Simulation summary

CoAgCu6 in P4/mmm, neutral Co-on-Cu antisite (next to 4 Co and 8 Cu), 32-atom cell, from the pure elements by PBEsol => formation enthalpy 0.11 eV
Ti$_{2}$NbZn$_{3}$ in P4/mmm by PET-MAD-S 1.6 (machine-learned potential) => shear modulus (VRH average) 48.68 GPa, Young's modulus (Voigt–Reuss–Hill average) 128.5 GPa, C11 157.8 GPa, C12 82.27 GPa, C13 107.7 GPa, C33 165.2 GPa
ordered Hg$_{0.5}$Zn$_{0.5}$Se$_{0.125}$S$_{0.125}$Te$_{0.75}$ in P1 by N12 => calculated band gap 0.00 eV
Mg$_{4}$Co in I4/m, Cd$_{\mathrm{Mg}}$, 1 out of 20 by SOGGA => density of electronic states g(E) within roughly 0.4 eV on either side of the Fermi level 0.564 states/eV per atom